DFT results

At the DFT (r2SCAN) level, Er3CuSiS7 [P63] shows a nearest neighbours (Si–S) of 2.10 Å, a nearest neighbours (Cu–S) of 2.22 Å and a nearest neighbours (Er–S) of 2.72 Å.